Computed values

amorphous 2:1:3 indium-gallium-zinc oxide, O atom (bonded to 2 In and 1 Zn; to 2 In and 2 Zn without the defect; 2.77 Å from the defect) at an O vacancy (charge +2; the missing O was bonded to 3 In and 1 Zn; nearest metals In at 2.3 Å, In at 2.3 Å, In at 2.4 Å, Zn at 2.8 Å and Zn at 3.3 Å)
functional: LAK on r²SCAN geometries
remark: such values missed their lab check; a learned potential made the glass
quadrupole coupling C_Q of ¹⁷O: 4.67 MHz

interstitial H in amorphous In-Ti-O with an In/Ti atomic ratio of 5/1, 155-atom sample no. 5
functional: r²SCAN + transition-state theory
remark: a learned potential made the glass; the activation energy is too high, to judge by measurements on In-Ga-Zn oxides
log10 of the defect's diffusivity in cm²/s (charge +1, at 100 °C): -18.5
log10 of the defect's diffusivity in cm²/s (charge +1, at 200 °C): -14.8
log10 of the defect's diffusivity in cm²/s (charge +1, at 300 °C): -12.3
log10 of the defect's diffusivity in cm²/s (charge +1, at 400 °C): -10.6